First-principles data

We ran r2SCAN+U on DyFeGe2O7 (space group C2/m, #12) and found that its hole mass (along b) is 6.2 m_e, its hole mass (along a) is 14 m_e and its hole mass (normal to the ab plane) is 33 m_e.
When Se2O3F2 (space group P-1, #2) is calculated with r2SCAN+rVV10, the hole mass (at 20° from [110]) is 2.4 m_e, the hole mass (at 16° from [1−1−1]) is 7.6 m_e and the hole mass (at 16° from [101]) is 11 m_e.